Computed values

At the DFT (PBEsol) level, Mg3ZnO4 [Pm, No. 6] shows a volume per atom of 11.9 A^3/atom. According to PET-OMat-S (machine-learned potential), Mg2Zn3SSe4 [R3m, No. 160] ((10-10) in-plane biaxial strain of -0.8%) has an elastic strain energy of 0.893 meV/atom and a mean biaxial stress (tension positive) of -0.748 GPa. At the DFT (PBEsol) level, Ag4C2S3O3 [Pm, No. 6] shows a maximum zone-centre vibrational frequency of the computational cell of 1582 cm⁻¹. At the PET-OMat-S (machine-learned potential) level, BaPbSe2 [P4/mmm, No. 123] shows a min. optical phonon freq. at Γ (imag. as negative) of -71.35 cm⁻¹. According to r2SCAN meta-GGA, ZrSn2C3 [Imm2, No. 44] (remark: without LO-TO splitting) has a highest-frequency Γ mode without LO–TO splitting of 640 cm⁻¹. According to HSE06 hybrid DFT, Cu2GaBS4 [I-4, No. 82] (+4.5% strain applied along the [100] axis) has a volume per atom of 16.7 A^3/atom. At the DFT (PBEsol) level, CdBe3SeTe3 [R3m, No. 160] (at 2 GPa) shows a volume per atom of 22.7 A^3/atom. According to r2SCAN meta-GGA, InAl5As4Bi2 [P3m1, No. 156] (lattice fixed to that of InAl5As4Sb2) has an average nearest-neighbor distance of 2.522 angstrom and a Bi-site bond length averaged over the 4 nearest neighbours of 2.698 angstrom.